amorphous InGaZnO4 (cooled at 3 K/ps), In atom (neighbours O at 2.10, 2.12, 2.17, 2.21 and 2.41 Å; nearest metal In at 3.18 Å; 2.02 Å from the defect) at an O vacancy (charge +1; the missing O was bonded to 2 In and 1 Zn; nearest metals Zn at 1.9 Å, In at 2.0 Å, In at 2.0 Å, Ga at 3.3 Å and Zn at 3.6 Å) by LAK on r2SCAN geometries (remark: a learned potential made the glass; this form is never the stable one in HSE06) -> integrated s spin density within the atom's PAW sphere 0.043 electrons, spin-up minus spin-down p occupancy of the atom's PAW sphere 0.029 electrons, d component of the site-projected spin magnetisation (PAW sphere) 0.007 electrons